First-principles data

When GeMgNa₂Se₄ (I4̄2m) is calculated with r²SCAN, the energy above hull is 19 meV/atom, the cohesive energy is 3.26 eV/atom and the density is 4.00 g/cm³.

We ran r2SCAN+rVV10 shifted to the HSE06 gap on AsCa₄ClSe₂ (I4/mmm) and found that its refractive index at 589 nm (across c) is 2.50 and its refractive index at 589 nm (along c) is 2.64.